hexagonal Na3Sb in P63/mmc, -1% biaxial strain in the (0001) plane by PBE+D3(BJ) → hole effective mass mh* harmonically averaged over directions 0.212 m_0